Calculated properties

Crystal & Symmetry & System & Theory & EA [eV] & experiment \\
\hline
(010)-oriented Ba$_2$SeTe surface & #59 & 10.2 Å thick film & r²SCAN & 2.3 & - \\
KCdBiCl6 & P312 & (11-20) surface, 13.8 Å film & r²SCAN & 3.5 & - \\
(11$\bar{2}$0)-oriented LaTlSSe surface & #160 & 10.7 Å thick film & PBEsol & 2.8 & - \\
NaAcPb2S4 & No. 139 & (100) face, 14.8 Å thick layer & BEEF-vdW & 3.3 & - \\
PtSiS & - & (100) surface slab, t ≈ 9 Å, outermost S atoms replaced with Te & PBEsol & 4.6 & - \\
(0001)-oriented Y$_2$Se$_3$ surface & #167 & 9.6 Å thick film & PBEsol & 4.6 & - \\
(010)-oriented Cd$_2$ZnSeTe$_2$ surface & #8 & 8.8 Å thick film & LDA & 4.0 & - \\
CsK2Sb & Fm-3m & (110) surface, 12.1 Å film & PBEsol & 2.0 & CsK2Sb (cubic, Fm-3m): electron affinity = 1.1 eV (p-type) \\